Computed values

Calculations on a vacancy–hafnium defect pair (V<sub>O</sub>–Hf<sub>Y</sub>) in cubic yttrium oxide (charge 0, spin 1/2, on the Y site with 6 O at a mean 2.28 Å, about C1 symmetry, nucleus: Y with 5 O at 2.27 to 2.34 Å, 3.92 Å from the atom with the most spin) with DD-PBE0 on HSE06 geometries (remark: hardly checked against measurements for such a metal; the orbital term is left out, and may be large; the isotropic part lacks core polarization) yield an isotropic hyperfine constant a of yttrium-89 of -63.8 MHz and a ⁸⁹Y uniaxial hyperfine constant (A∥ − a<sub>iso</sub>)/2 of -3.09 MHz.